Calculated properties

pristine Mo(110), ordered monolayer of the phosphonic acid C11H23O3P (R-PO(OH)2 → RPO3H* + ½ H2, R = undec-10-enyl), packing density 4.77 molecules/nm², 1 per supercell by optB88-vdW on rev-vdW-DF2 geometries (remark: not checked against measurements) -> ΔE_rxn per molecule (vs uncoated surface + gas, negative if favourable) -4.16 eV
doubly H-occupied O vacancy in amorphous gallium zinc oxide (Ga/Zn = 1/5), site-averaged by HSE (remark: a learned potential made the glass; not checked against measurements) -> insertion energy per H into the vacancy from H2 gas, empty charge state 0, filled charge state 0, E_F = CBM (negative means favourable) -0.02 eV, insertion energy per H into the vacancy from H2 gas, empty charge state +2, filled charge state 0, E_F = CBM (negative means favourable) -0.45 eV